First-principles data

[PBE] InGa3S6 (R3): crystallographic density D_x = 4.341 g cm⁻³, ⟨d_NN⟩ = 2.429 Å, length of lattice vector a = 6.326 Å, c = 17.10 Å, mean nearest-neighbour (NN) distance of indium for a coordination number of 6 = 2.640 Å, mean nearest-neighbour (NN) distance of gallium for a coordination number of 6 = 2.505 Å
[PBEsol] ordered Sb2Se0.5STe1.5 (Cm, monoclinic): crystallographic density D_x = 5.989 g cm⁻³, ⟨d_NN⟩ = 2.707 Å, length of lattice vector a = 18.49 Å, b = 4.147 Å, c = 7.385 Å, angle β between the conventional lattice vectors a and c = 97.39 degrees